| Compound | Symmetry | System | Theory | Remark | Result | observed |
|---|---|---|---|---|---|---|
| trigonal Pd6Ge2Sb | P31m | substitutional Al impurity at the Sb site (Al_{Sb}), on 1 of 6 sublattice sites | PBEsol | - | DOS near E_F (about ±0.4 eV) 0.216 states/eV per atom | - |
| trigonal Mg6SSe5 | P31m | - | r2SCAN | - | hole effective mass (harmonic mean over directions) 0.655 mₑ; shear modulus (VRH average) 18.07 GPa; Hill-averaged Young's modulus 48.58 GPa; elastic constant C11 78.22 GPa; elastic constant C12 43.05 GPa; elastic constant C13 36.38 GPa | - |
| tetragonal BiNbO4 | I4_1/a | neutral antisite Nb on the Bi sublattice (Nb_{Bi}), 24 atoms/cell | PBEsol | - | net magnetic moment of the simulation cell (spin only) 1.987 Bohr magnetons; maximum spin magnetic moment on a single atom 0.841 Bohr magnetons | - |
| diamond cubic Sn | - | substitutional Co impurity (Co_{Sn}), on 1 of 32 sublattice sites | AM05 | - | maximum spin magnetic moment on a single atom 1.193 Bohr magnetons | - |
| cubic V2MoCo | Fm-3m | - | r2SCAN | - | DOS near E_F (about ±0.4 eV) 0.771 states/eV per atom; spin polarisation in the vicinity of the Fermi level 42.77 %; maximum spin magnetic moment on a single atom 1.361 Bohr magnetons | - |
| orthorhombic Nb2C | Pnma | - | r2SCAN | - | cell parameter a 10.97 Å; cell parameter along the b axis 3.093 Å; cell length c 4.977 Å; crystal density 7.780 g/cm^3; average nearest-neighbour interatomic distance 2.180 Å; average distance from Nb to its 3 nearest neighbors 2.196 Å | Nb2C (hexagonal): density 7.8 g/cm³ (298 K) |
| hexagonal TaSn2 | P6_222 | (0001) surface plane, 9.8-Å-thick slab | optPBE-vdW | doubtful: it includes the strain energy of another functional's geometry | γ_surf 1.24 J m-2 | - |
| Pb3SnSSe3 | Cm | (010) surface, 6.4 Å film | HSE06 | - | calculated band gap 1.04 eV | - |
| tetragonal HfTaNbC3 | P4mm | neutral vacancy on the C sublattice (V_{C}) (next to 4 Nb and 2 Ta), 48-atom supercell, elemental reference states | r2SCAN | - | defect formation energy 0.47 eV | - |
| cubic WGa4 | Im-3m | neutral vacancy on the W sublattice (V_{W}), 40-atom host supercell, W-rich regime | HSE06 | doubtful: it includes the strain energy of another functional's geometry | defect formation energy 4.84 eV | - |
| tetragonal Ca5Mg4Al | P4/mmm | (101) surface plane, 7.6-Å-thick slab | MS0 | doubtful | DOS near E_F (about ±0.2 eV) 0.793 states/eV per atom | - |
| cubic CdHfF6 | Fm-3m | (001) surface plane, 4.2-Å-thick slab | PBEsol | - | ionisation energy 9.08 eV | - |
| cubic ScRuNiZn | F-43m | - | PBEsol | - | calculated band gap 0.00 eV | - |
| monoclinic YSc3In2N6 | P2/m | substitutional As impurity at the N site (As_{N}) (next to 4 In and 2 Sc), on 1 of 12 sublattice sites | RS-DDH | - | calculated largest eigenvalue gap in the neighborhood of the Fermi level 1.130 eV; calculated energy of the lowest unoccupied state relative to the highest occupied state 1.130 eV | - |
| monoclinic CuNiO2 | C2/m | (100) surface plane, 12.1-Å-thick slab | r2SCAN | doubtful | maximum spin magnetic moment on a single atom 1.558 Bohr magnetons; DOS near E_F (about ±0.2 eV) 0.209 states/eV per atom; spin polarisation in the vicinity of the Fermi level -28.94 % | - |
| tetragonal HfTaSe | P4/nmm | two-dimensional (2D) nanosheet, 1 ML | r²SCAN+D3(BJ) | - | heat of formation -0.79 eV atom⁻¹ | - |
| Ru2RhPt | P4mm | (110) surface, 5.7 Å film | PET-MAD-S 1.6 (machine-learned potential) | - | γ_surf 2.76 J m-2 | - |
| PtCoO2 | R-3m | Cu substituting for Pt, 1 in 7 | WC | doubtful: the average over energy may be far from the value at the Fermi level itself, and can even change the other way | DOS near E_F (about ±0.4 eV) 0.322 states/eV per atom | - |
| WGe2 | I4/mmm | Mn substituting for Ge, 1 in 18 | HSE06 | - | DOS near E_F (about ±0.4 eV) 0.199 states/eV per atom; spin polarisation in the vicinity of the Fermi level 29.44 %; net magnetic moment of the simulation cell (spin only) 3.517 Bohr magnetons; maximum spin magnetic moment on a single atom 4.085 Bohr magnetons | - |
| tetragonal In12GaSn3 | P4/mmm | neutral vacancy on the In sublattice (V_{In}) (site 5 of 5), 32-atom supercell, elemental reference states | LDA | doubtful: it includes the strain energy of another functional's geometry | defect formation energy 0.45 eV | - |
| VTe2 | P-3m1 | Zr substituting for V, 1 in 9 | HSE06 | doubtful: it includes the strain energy of another functional's geometry | ΔE_sub -1.24 eV | - |
| YScAu2Ga2 | - | (11-20)-cut slab, ~9 Å thick, outermost Au replaced by Ag | HISS+SOC | - | DOS near E_F (about ±0.2 eV) 0.341 states/eV per atom | - |
| monoclinic NbFe2Te3 | P2_1/m | - | LDA | - | magnetic moment 0.71 μ_B/atom | - |
| TaSe2H | R3m | - | rev-vdW-DF2 | - | lowest zone-center optical phonon frequency (negative if imaginary) 152.6 1/cm | - |
| orthorhombic Ga4As3Sb | C222_1 | - | LDA | - | calculated energy of the lowest unoccupied state relative to the highest occupied state 0.043 eV | - |
| hexagonal V4AgGaC2 | P-6m2 | (11-20) surface plane, 4.3-Å-thick slab | r2SCAN | - | average nearest-neighbour interatomic distance 2.116 Å; geometric slab thickness excluding atomic radii 2.935 Å; shortest nearest-neighbor distance 1.915 Å | - |
| Li2HOCl | P4mm | sheet, 2 layers | rVV10 | doubtful | electron affinity (EA) 8.32 eV | - |
| Cu2InAlS4 | I-42m | (100) surface, 13.5 Å film | r2SCAN | - | γ_surf 0.95 J m-2 | - |
| TiAl3-type TaPd3 | - | - | HSE06 | - | DOS near E_F (about ±0.4 eV) 0.278 states/eV per atom | - |
| wurtzite BP | - | substitutional Sb impurity at the B site (Sb_{B}), on 1 of 36 sublattice sites | PET-MAD-S 1.6 (machine-learned potential) | - | ΔE_sub 4.41 eV | - |
| cubic MgSc2Ir | Fm-3m | (110) surface plane, 11.7-Å-thick slab | PBEsol+SOC | - | vacuum work function 3.96 eV | - |
| cubic MgLa4Ru | F-43m | substitutional Mn impurity at the Ru site (Mn_{Ru}), on 1 of 4 sublattice sites | BEEF-vdW | doubtful: the moment doesn't fit the electron count, so bands are partly filled on this k-mesh | net magnetic moment of the simulation cell (spin only) 1.551 Bohr magnetons; maximum spin magnetic moment on a single atom 3.078 Bohr magnetons | - |